When BeMg₃Te₄ [P-43m, no. 215] is calculated with r2SCAN, the formation energy is -0.87 eV/atom.
When ordered In₀.₄Sc₀.₆N [C2/m, no. 12] is calculated with RPA@r²SCAN, the formation energy is -1.18 eV/atom.
We ran HSE06 on Nb5Mo3 [Pmm2] and found that its formation energy is -0.09 eV/atom.
We ran MACE-MPA-0 (machine-learned potential) on ZrCu2Al [P63/mmc] and found that its formation energy is -0.34 eV/atom.
When Pt₄NiAu [P4/mmm, no. 123] is calculated with MACE-MPA-0 (machine-learned potential), the formation energy is -0.01 eV/atom.
When AlLaRu2Ge2 [P4mm] is calculated with PBEsol, the formation energy is -0.46 eV/atom.
When Pd₅InP [P4/mmm, no. 123] is calculated with vdW-DF2, the formation energy is -0.39 eV/atom.
We ran HSE06 on La₂Al₂O₂Se₃S [Pmc2₁, no. 26] and found that its formation energy is -2.34 eV/atom.
We ran PBEsol on AlIn₃AsBi₃ [Pmm2, no. 25] and found that its formation energy is 0.01 eV/atom.
When W₂IrPt [I4/mmm, no. 139] is calculated with OFR2, the formation energy is -0.24 eV/atom.
When cinnabar (mercury(II) sulfide) is calculated with rev-vdW-DF2, the formation energy is -0.20 eV/atom. In the lab, it shows a formation enthalpy of -13.9 kcal/mol (cinnabar, 298 K).
When Ti₄Pt₄In₂BiSb [I-4, no. 82] is calculated with PBEsol, the formation energy is -0.69 eV/atom.
When BiInSb₂Te₆ [R3m, no. 160] is calculated with r²SCAN+D4 (remark: doubtful: it includes the strain energy of another functional's geometry), the formation energy is -0.23 eV/atom.
When Ge₅SSeTe₃ [R3m, no. 160] is calculated with LAK (remark: doubtful: it includes the strain energy of another functional's geometry), the formation energy is 0.02 eV/atom.
When AlInAsBi [Pmm2] is calculated with HSE06, the formation energy is -0.21 eV/atom.
When BaCa₂Y [P4/mmm, no. 123] is calculated with r2SCAN, the formation energy is 0.11 eV/atom.
We ran r2SCAN on Ba₂Cd₂Au₄ZnAg [C222, no. 21] and found that its formation energy is -0.53 eV/atom.
When InAlO₃ [P2₁/m, no. 11] is calculated with LDA, the formation energy is -2.57 eV/atom.
When Sr₂ZnO₂Cl₂ [C2/m, no. 12] is calculated with PBEsol, the formation energy is -2.34 eV/atom.
When NbNi₂Cu [I4/mmm, no. 139] is calculated with PBEsol, the formation energy is -0.17 eV/atom.
We ran r2SCAN on MgBeZn₄Se₂Te₄ [Cm, no. 8] and found that its formation energy is -0.71 eV/atom.
We ran PBEsol on Ta₂Mo₃C₂N₃ [P-6m2, no. 187] and found that its formation energy is -0.61 eV/atom.
We ran PET-OMAD-S (machine-learned potential) on In₃AlSbP₃ [Pm, no. 6] and found that its formation energy is -0.19 eV/atom.
When Ag2ZnSnS4 [I-42m] is calculated with PBEsol, the formation energy is -0.39 eV/atom.
When HfAu₄Al [Cmmm, no. 65] is calculated with r2SCAN, the formation energy is -0.50 eV/atom.
When InGa₅PAs₅ [P3m1, no. 156] is calculated with HSE06, the formation energy is -0.42 eV/atom.
We ran optB88-vdW on K4AuBr2Cl [P2/m] (remark: doubtful: it includes the strain energy of another functional's geometry) and found that its formation energy is -1.66 eV/atom.
When Hg₂GeSiAs₄ [I-42m, no. 121] is calculated with HSE06, the formation energy is 0.02 eV/atom.
We ran HSE06 on Rb₂InH₅ [I4mm, no. 107] and found that its formation energy is -0.07 eV/atom.
We ran OFR2 on La2NiSn [R3m] and found that its formation energy is -0.46 eV/atom.
When BiTlSe₃ [R3m, no. 160] is calculated with r²SCAN+D3(BJ), the formation energy is -0.31 eV/atom.
When Hf₂MoSb [P4/mmm, no. 123] is calculated with rVV10, the formation energy is -0.21 eV/atom.